Simulation summary

At the r2SCAN (VASP) level, S on C's site at the intrinsic stacking fault on (111) in SiC (space group F-43m) (charge 0) (remark: not checked against measurements; the charge may not stay on the guest) shows an E_seg at the site nearest the fault plane, negative for binding of 0.802 eV, an E_seg at the most stable site near the fault, negative for binding of 0.199 eV and a change in the fault energy per 1% of sites (of the C sites, estimated for a dilute random solution) of 41.7 mJ/m².

At the DFT-r2SCAN level, Ca on W's site at the top of the slip by 1/2[1-11] on (110) in W (space group Im-3m) (remark: not checked against measurements; the reference site may not be converged) shows an E_seg at the site nearest the fault plane, negative for binding of -0.881 eV and a change in fault energy per 1% of sites, estimated for a dilute random solid solution of -35.3 mJ/m².

According to RPBE on rescaled rev-vdW-DF2 geometries, Mo-substituted Ti(0001) (one host atom replaced in the top layer) (remark: the same calculation in rev-vdW-DF2 missed its lab check on pure metals; magnetic, but relaxed without spin; reference state: run without spin, though it may be magnetic) has a ΔE_seg (this site minus the equivalent site at 4.5 Å depth) of -0.25 eV.

According to PBEsol on rescaled r2SCAN geometries (VASP), interstitial Cu at the coherent twin boundary on (111) in Ge (space group Fd-3m) (charge +1) (remark: not checked against measurements) has an E_seg at the most favorable fault site, negative for attraction to the fault of -0.069 eV.